compound & symmetry & functional & average distance from Hf to its 10 nearest neighbors [angstrom] \\
\hline
Mg2HfTiAg8 & Immm & r²SCAN & 2.887 \\